First-principles data

compound & symmetry & system & method & result \\
\hline
Y-Zn-Sn compound YZnSn & P6$_3$/mmc, no. 194 & +0.5% equibiaxial strain in (0001) & vdW-DF3-opt2 & electronic density of states near the Fermi level (within about 0.2 eV) 0.500 states/eV per atom \\
Ru-Cu compound RuCu$_5$ & P4/mmm, no. 123 & - & LDA & electronic density of states near the Fermi level (within about 0.2 eV) 0.621 states/eV per atom \\
YSc2AlC & P4/mmm & - & LAK & electronic density of states near the Fermi level (within about 0.2 eV) 0.149 states/eV per atom \\
Ti-Zn-Bi compound TiZnBi & I4/mmm, no. 139 & - & PBEsol & electronic density of states near the Fermi level (within about 0.2 eV) 0.652 states/eV per atom \\
NbAlMo6 & P4/mmm & - & WC & electronic density of states near the Fermi level (within about 0.2 eV) 0.868 states/eV per atom \\
zirconium silicide (Zr$_2$Si) & I4/mcm, no. 140 & - & vdW-DF-C09 & electronic density of states near the Fermi level (within about 0.2 eV) 0.535 states/eV per atom \\
Ir-Co-Ag compound Ir$_2$Co$_3$Ag & P3m1, no. 156 & - & WC & electronic density of states near the Fermi level (within about 0.2 eV) 1.201 states/eV per atom; spin polarization P close to the Fermi level -5.45 %; largest atomic spin magnetic moment 1.720 μ_B \\
Ag-In compound Ag$_2$In$_5$ & C2/m, no. 12 & same cell size and shape as Cu$_2$In$_5$ & PBEsol & electronic density of states near the Fermi level (within about 0.2 eV) 0.402 states/eV per atom \\
Al$_3$InNSb$_3$ & R3m, no. 160 & - & LDA & electronic density of states near the Fermi level (within about 0.2 eV) 0.123 states/eV per atom \\
titanium platinum boride (Ti$_2$Pt$_6$B) & Fm$\bar{3}$m, no. 225 & same cell size and shape as Ti$_2$Co$_6$B & PBEsol & electronic density of states near the Fermi level (within about 0.2 eV) 0.999 states/eV per atom \\
Os-Sn compound OsSn$_2$ & I4/mcm, no. 140 & -1.5% [100] uniaxial strain & OFR2 & electronic density of states near the Fermi level (within about 0.2 eV) 0.703 states/eV per atom \\
Y-Pt-Ag compound YPt$_4$Ag & F$\bar{4}$3m, no. 216 & - & HISS & electronic density of states near the Fermi level (within about 0.2 eV) 0.450 states/eV per atom \\
Mo-Pt compound Mo$_3$Pt$_5$ & Pmm2, no. 25 & +3.6% [100] uniaxial strain & r2SCAN+D3(BJ)+SOC & electronic density of states near the Fermi level (within about 0.2 eV) 0.808 states/eV per atom \\
Pt7Ge & Fm-3m & +2% uniaxial strain along [110] & r2SCAN & electronic density of states near the Fermi level (within about 0.2 eV) 1.040 states/eV per atom; strain energy 1.603 meV per atom; applied uniaxial stress (σ > 0 for tension) 1.649 GPa \\
Ag-Ru compound Ag$_3$Ru$_4$ & R$\bar{3}$m, no. 166 & -2% equibiaxial strain in (0001) & r2SCAN & electronic density of states near the Fermi level (within about 0.2 eV) 0.942 states/eV per atom; strain energy 18.40 meV per atom; average in-plane stress (tensile positive) -10.22 GPa \\
Nb$_2$SiC & P6$_3$/mmc, no. 194 & +2% equibiaxial strain in (0001) & revTPSS & electronic density of states near the Fermi level (within about 0.2 eV) 0.332 states/eV per atom \\
1T-WS2 & P-3m1 & - & revTPSS & electronic density of states near the Fermi level (within about 0.2 eV) 0.387 states/eV per atom; ⟨v$_F$⟩ 4.367 10⁵ m/s \\
Zr4TiC4 & I4/m & - & LDA & electronic density of states near the Fermi level (within about 0.2 eV) 0.304 states/eV per atom \\
Mo-Rh compound Mo$_2$Rh$_3$ & I4/mmm, no. 139 & same cell size and shape as Hf$_2$Rh$_3$ & PBEsol & electronic density of states near the Fermi level (within about 0.2 eV) 1.546 states/eV per atom \\
Ru-Mn-Al compound RuMn$_2$Al$_3$ & P4/mmm, no. 123 & - & r2SCAN+SOC & electronic density of states near the Fermi level (within about 0.2 eV) 0.565 states/eV per atom; largest atomic spin magnetic moment 2.910 μ_B; maximum magnitude of the site-projected orbital moment 0.023 μ_B \\
calcium ruthenium carbide (CaRuC) & P4/nmm, no. 129 & same cell size and shape as CaFeC & MS-B86bl & electronic density of states near the Fermi level (within about 0.2 eV) 0.643 states/eV per atom \\
Sc$_2$SbTe & R$\bar{3}$m, no. 166 & - & LDA & electronic density of states near the Fermi level (within about 0.2 eV) 0.504 states/eV per atom; ⟨v$_F$⟩ 5.003 10⁵ m/s; Hill shear modulus 41.51 GPa; Hill-averaged Young's modulus 105.0 GPa; elastic stiffness c11 127.9 GPa; elastic stiffness c12 40.16 GPa \\
V-W compound V$_4$W$_3$ & R$\bar{3}$m, no. 166 & - & PBEsol & electronic density of states near the Fermi level (within about 0.2 eV) 0.981 states/eV per atom \\
cobalt niobium silicide (CoNb$_2$Si$_2$) & C2/m, no. 12 & - & TM & electronic density of states near the Fermi level (within about 0.2 eV) 0.530 states/eV per atom \\